Simulation summary

Task: estimate the r2SCAN result for Ti2Fe4GeSb (P4/mmm).
Answer: formation energy per atom -0.19 eV atom⁻¹

Q: What does r2SCAN give for RbNaCoMnSe3 (P-1)?
A: The ρ is 4.06 g/cm^3 and the cohesive energy is 3.43 eV atom⁻¹.

Task: estimate the r2SCAN result for Hf2V5Ni3 (P2/m).
Answer: net spin moment 0.12 Bohr magnetons per atom

Task: estimate the r2SCAN+rVV10 result for CrVTe4 (Pnma).
Answer: ρ 6.49 g/cm^3, decomposition energy (negative if stable) 26 meV atom⁻¹ and cohesive energy 3.55 eV atom⁻¹

Task: estimate the r2SCAN result for Pd2PtCuHg2 (P4mm).
Answer: bulk modulus K 152 GPa

Task: estimate the r2SCAN result for Zr4MnSi(332) (P4/mcc).
Answer: electron work function 3.82 eV

Task: estimate the r2SCAN result for Ba2Co2O5 (I41/amd).
Answer: energy gain of the most stable altermagnetic configuration over the lowest non-altermagnetic one -24.5 meV per magnetic atom

Q: What does r2SCAN+U+rVV10 give for Y2CoSnO6 (P31m) (remark: the magnetic order is undecided)?
A: The largest local moment is 2.51 μB, the saturation magnetization is 0.09 T, the spin polarization ratio at the Fermi energy (absolute value) is 20 % and the energy of the lowest non-ferromagnetic order relative to the ferromagnetic state is -29 meV per magnetic atom.

Q: What does r2SCAN+rVV10 give for ZnGe3Sb2 (Pmma)?
A: The net spin moment is 0.00 Bohr magnetons per atom.

Task: estimate the r2SCAN+rVV10 result for BiInNbTe5 (P3).
Answer: formation energy per atom -0.38 eV atom⁻¹

Q: What does r2SCAN+rVV10 give for ZrWMoO7 (P21)?
A: The ρ is 6.83 g/cm^3, the decomposition energy (negative if stable) is 35 meV atom⁻¹, the cohesive energy is 6.72 eV atom⁻¹ and the density of states at the Fermi energy is 0.05 per eV per atom.

Q: What does r2SCAN give for SrLaAl (P-4m2)?
A: The ρ is 3.60 g/cm^3, the decomposition energy (negative if stable) is 36 meV atom⁻¹, the cohesive energy is 3.38 eV atom⁻¹ and the density of states at the Fermi energy is 0.61 per eV per atom.

Task: estimate the r2SCAN+rVV10 result for Mg2Ga2S5 (P-3m1).
Answer: ρ 3.22 g/cm^3, decomposition energy (negative if stable) 8 meV atom⁻¹ and cohesive energy 4.00 eV atom⁻¹

Task: estimate the r2SCAN+U result for CuMoF5 (P-1).
Answer: formation energy per atom -2.35 eV atom⁻¹

Task: estimate the r2SCAN result for Al2Mo3N6 (P6322).
Answer: calculated direct band gap 1.10 eV

Task: estimate the r2SCAN result for PtO(OH)2 (P212121).
Answer: formation energy per atom -0.70 eV atom⁻¹

Q: What does r2SCAN+rVV10 give for Ge3Se4 (Pm)?
A: The formation energy per atom is -0.24 eV atom⁻¹.

Q: What does r2SCAN give for RuCuZn2 (I4/mmm)?
A: The shear modulus is 62 GPa and the Young's modulus is 166 GPa.

Q: What does r2SCAN give for Eu2Y2Se5 (C2/m)?
A: The volume per atom is 28.9 A^3/atom.

Q: What does r2SCAN give for TaCoB2 (Cmcm)?
A: The volume per atom is 9.3 A^3/atom.

Q: What does PBEsol give for the (210) surface of HfSb (P213)?
A: The surface energy γ is 1.47 J m-2.

Task: estimate the r2SCAN+U+rVV10 result for Co3ZrO5 (P21/c).
Answer: net spin moment 0.00 Bohr magnetons per atom

Q: What does r2SCAN+rVV10 give for ZrTa2O7 (Ima2)?
A: The formation energy per atom is -3.29 eV atom⁻¹.

Task: estimate the r2SCAN result for Cs5Ge2TeS6(110) (P21/c).
Answer: surface energy γ 0.18 J m-2